When HgPtSeTe [No. 123] is calculated with SCAN (remark: doubtful: it includes the strain energy of another functional's geometry), the ΔHf is 0.0 eV per atom.
We ran LAK on TaIr2RuO8 [No. 35] (remark: doubtful: it includes the strain energy of another functional's geometry) and found that its ΔHf is -1.7 eV per atom.